DFT results

A neutral strontium vacancy (next to 3 Ag and 2 Pd) in Sr₇Pd₂Ag₂ (Imm2, orthorhombic) (simulation box of 33 atoms) was studied in DFT-HSE06 (remark: doubtful: a label or description may not fit the structure that was computed), where its near-Fermi-level density of states (DOS, window half-width ≈ 0.4 eV) equals 0.477 states/eV per atom.
Within r2SCAN+SOC, aluminum-site indium in Sr₂Pd₄Zn₃Al (P4̄m2, tetragonal) (1-in-4 replacement) is found to have a near-Fermi-level density of states (DOS, window half-width ≈ 0.4 eV) of 0.394 states/eV per atom.
Within DFT-PBEsol, the neutral nitrogen interstitial in RhPt₂Zn₄ (I4/mmm, tetragonal) (simulation box of 28 atoms) is found to have a near-Fermi-level density of states (DOS, window half-width ≈ 0.4 eV) of 0.312 states/eV per atom.
Within optB88-vdW, gold-site mercury in Pd₃Au₂In₂ (R3̄m, rhombohedral) (1-in-8 replacement) is found to have a near-Fermi-level density of states (DOS, window half-width ≈ 0.4 eV) of 0.344 states/eV per atom.
Ga5AlN2As4 (Cm) was studied in DFT-HSE06, where its near-Fermi-level density of states (DOS, window half-width ≈ 0.4 eV) equals 0.016 states/eV per atom.
Within mBEEF, P substituting for N (site 3 of 3) in HfTa5N6 (P-3m1) (1 in 24) is found to have a near-Fermi-level density of states (DOS, window half-width ≈ 0.4 eV) of 0.300 states/eV per atom.
Cu₂Au₆In (Immm, orthorhombic) was studied in DFT-PBEsol, where its near-Fermi-level density of states (DOS, window half-width ≈ 0.4 eV) equals 0.310 states/eV per atom and its max. Γ phonon freq. (computed cell) equals 155.7 cm^-1.
RuSnPb (Ima2, orthorhombic) was studied in DFT-HSE06, where its near-Fermi-level density of states (DOS, window half-width ≈ 0.4 eV) equals 0.507 states/eV per atom, its arithmetic mean of the Voigt and Reuss shear moduli equals 58.39 GPa, its isotropic Young's modulus in the Voigt–Reuss–Hill (VRH) scheme equals 150.7 GPa, its max. Γ phonon freq. (computed cell) equals 210.8 cm^-1, its mixing energy relative to RuSn₂ and RuPb₂ in the I4/mcm structure equals 18.53 meV/atom and its Poisson's ratio (Voigt–Reuss–Hill average) equals 0.290.
Within DFT (LDA), V₄AlB₅ (Amm2, orthorhombic) is found to have a near-Fermi-level density of states (DOS, window half-width ≈ 0.4 eV) of 0.459 states/eV per atom.
Ru₂Co₅Cu₅ (P3m1, trigonal) was studied in OFR2, where its near-Fermi-level density of states (DOS, window half-width ≈ 0.4 eV) equals 0.829 states/eV per atom, its degree of spin polarisation around E_F equals -22.46 % and its maximum atom-resolved spin moment equals 1.723 μ_B.
A neutral native oxygen interstitial in Ba₃SbO₆ (R3̄, rhombohedral) (simulation box of 30 atoms) was studied in v2-sregTM, where its near-Fermi-level density of states (DOS, window half-width ≈ 0.4 eV) equals 0.529 states/eV per atom.
A neutral native iridium interstitial in HfIrGe (Pnma, orthorhombic) (simulation box of 24 atoms) was studied in DFT-PBEsol, where its near-Fermi-level density of states (DOS, window half-width ≈ 0.4 eV) equals 0.418 states/eV per atom.
Within MS1, aluminum-site silicon (10-fold site) in NiAl₅ (I4/mcm, tetragonal) (1-in-40 replacement) is found to have a near-Fermi-level density of states (DOS, window half-width ≈ 0.4 eV) of 0.274 states/eV per atom.
Ga substituting for Al (3-fold site) in RhAl3 (P63/mmc) (1 in 24) was studied in DFT-HSE06, where its near-Fermi-level density of states (DOS, window half-width ≈ 0.4 eV) equals 0.170 states/eV per atom.
A neutral palladium vacancy in PtPdSi (Pnma, orthorhombic) (simulation box of 24 atoms) was studied in DFT-HSE06, where its near-Fermi-level density of states (DOS, window half-width ≈ 0.4 eV) equals 0.163 states/eV per atom.
Within r2SCAN+rVV10+SOC, a neutral nitrogen vacancy (site 1 of 3) in Hf₅TiC₃N₃ (P3m1, trigonal) (simulation box of 36 atoms) is found to have a near-Fermi-level density of states (DOS, window half-width ≈ 0.4 eV) of 0.252 states/eV per atom.
Within DFT-PBEsol, Al₁₁InSb₁₂ (Cm, monoclinic) is found to have a near-Fermi-level density of states (DOS, window half-width ≈ 0.4 eV) of 0.315 states/eV per atom and a mixing energy relative to InSb and AlSb in the Cmcm structure of 9.489 meV/atom.
Within DFT (LDA), Mn2NiPd9Ga2 (Cm) (far pair) is found to have a near-Fermi-level density of states (DOS, window half-width ≈ 0.4 eV) of 0.979 states/eV per atom, a degree of spin polarisation around E_F of 10.27 %, a net spin magnetization integrated over the cell of 15.94 μ_B and a maximum atom-resolved spin moment of 3.654 μ_B.
A neutral aluminum vacancy (site 2 of 3) in Cu₂GaAl₃ (P4̄m2, tetragonal) (simulation box of 48 atoms) was studied in DFT-HSE06, where its near-Fermi-level density of states (DOS, window half-width ≈ 0.4 eV) equals 0.289 states/eV per atom.
Within SOGGA, niobium-site lithium in Nb₃Se₄ (P6₃/m, hexagonal) (1-in-12 replacement) is found to have a near-Fermi-level density of states (DOS, window half-width ≈ 0.4 eV) of 0.409 states/eV per atom.
Within DFT-HSE06, indium-site lead in Ca₂Zn₂In (P4/mbm, tetragonal) (1-in-6 replacement) is found to have a near-Fermi-level density of states (DOS, window half-width ≈ 0.4 eV) of 0.490 states/eV per atom.
Tantalum-site niobium in Hf₂TaMoSi₂ (Pmc2₁, orthorhombic) (1-in-4 replacement) was studied in DFT-r2SCAN, where its near-Fermi-level density of states (DOS, window half-width ≈ 0.4 eV) equals 0.274 states/eV per atom.
Within DFT-PBEsol, Co2PtNiAl4 (R-3m) is found to have a near-Fermi-level density of states (DOS, window half-width ≈ 0.4 eV) of 0.554 states/eV per atom, a degree of spin polarisation around E_F of -12.38 % and a maximum atom-resolved spin moment of 0.403 μ_B.
Within DFT-r2SCAN, TaCo (P6₃/mmc, hexagonal) is found to have a near-Fermi-level density of states (DOS, window half-width ≈ 0.4 eV) of 1.105 states/eV per atom.